MACE-MPA-0 (machine-learned potential) run on HfTiSiGeO8 in I-4m2, no. 119 finished: mean atomic volume = 10.9 Å³ per atom